## hcp Ru(0001) / C49 ZrSi2(001) junction, lower crystal first, 17:4 ratio of surface cells, max. strain 1.9%, 11° between close-packed directions of adjacent crystals
r²SCAN results
remark: an idealized interface
interlayer spacing between the lower Ru and the upper ZrSi2: 2.06 Å
minimum Ru–Si distance across the lower Ru/upper ZrSi2 interface: 2.30 Å
minimum Ru–Zr distance across the lower Ru/upper ZrSi2 interface: 2.50 Å